{"formula": "ordered HfSe1.25Te0.75", "sg": "No. 8", "case": "Cm-type order, 33% pairs of dissimilar atoms", "xc": "r²SCAN", "remark": "doubtful: it includes the strain energy of another functional's geometry", "formation energy per atom [eV/atom]": -1.31}
{"formula": "Y4O3S3", "sg": "P2/m", "xc": "r²SCAN", "formation energy per atom [eV/atom]": -2.89}
{"formula": "Mg2PbSe2S", "sg": "No. 36", "xc": "GGA-PBEsol", "formation energy per atom [eV/atom]": -0.94}
{"formula": "Fe3GaP", "sg": "Pm-3m", "xc": "PET-OMat-S (machine-learned potential)", "formation energy per atom [eV/atom]": 0.20}
{"formula": "Nb4BPS2", "sg": "No. 164", "xc": "vdW-DF-cx", "remark": "doubtful: it includes the strain energy of another functional's geometry", "formation energy per atom [eV/atom]": -0.94}
{"formula": "GaTe", "case": "sheet", "xc": "LAK", "formation energy per atom [eV/atom]": -0.43}
{"formula": "Pb2ScNbO6", "sg": "No. 123", "xc": "vdW-DF-cx", "remark": "doubtful: it includes the strain energy of another functional's geometry", "formation energy per atom [eV/atom]": -2.51}
{"formula": "PdCoNi2", "sg": "No. 216", "xc": "PET-OMat-S (machine-learned potential)", "formation energy per atom [eV/atom]": 0.16}
{"formula": "Sr2SnZrO6", "sg": "P4/mmm", "xc": "SevenNet-l3i5 (machine-learned potential)", "formation energy per atom [eV/atom]": -2.69}
{"formula": "InVSi2O6", "sg": "C2/c", "xc": "PBE+U", "formation energy per atom [eV/atom]": -2.63}
{"formula": "Cd4As2Se", "sg": "No. 187", "xc": "rVV10", "remark": "doubtful: it includes the strain energy of another functional's geometry", "formation energy per atom [eV/atom]": -0.11}
{"formula": "ZrMnAuIn", "sg": "P4mm", "xc": "GGA-PBE", "formation energy per atom [eV/atom]": -0.18}